First-principles data

Q: What does PBEsol give for a (010)-oriented surface of NbW2Mo [Immm, orthorhombic] (t_film = 6.7 Å)?
A: The surface energy is 3.36 J/m2.